First-principles data

Compound; Space group; Functional; Result
LaBiRuO5 (lanthanum bismuth ruthenium oxide); No. 14; r2SCAN+rVV10; formation energy -2.1 eV per atom
AgTiVO5 (silver titanium vanadium oxide); No. 139; DFT (r2SCAN); "density 3.46 g/cm³; energy above competing phases 187 meV/atom; cohesive energy 5.52 eV/atom"
V2OF2; P-3m1; r2SCAN+rVV10; bulk modulus 82 GPa
CuFeInO4 (copper iron indium oxide); No. 10; r2SCAN+U; "density 6.05 g/cm³; energy above competing phases 33 meV/atom"